DFT results

O7 Sc3 Ta1 (C222_1) by DFT (PBEsol) → hole mass (harmonic mean over directions) 1.872 m_e
Al2 Cu2 S3 Se1 (C2) by HSE06 hybrid DFT → density 3.804 g/cm³, mean distance to the nearest neighbour 2.296 Å, lattice constant a 11.88 Å, lattice constant b 5.406 Å, lattice constant c 5.421 Å, β of the conventional cell 116.7 °